Simulation summary

We ran r2SCAN+rVV10 on a surface Zr atom (bonded to 6 O, and to Cl of the adsorbate; 1.6 Å below the adsorbate-free surface's top heavy atom) beside reacted SOCl2 (split into OS (on O and Zr), HCl (with H from the slab, on Zr) and Cl (on Zr)) on hydroxylated monoclinic ZrO2(-111), with 4.5 bridging OH per nm² (coverage 0.75 per nm²) (remark: other products may be lower) and found that its shortest Zr–O bond length is 2.01 Å, its longest Zr–O bond is 2.27 Å and its surface–adsorbate Zr–Cl bond length is 2.95 Å.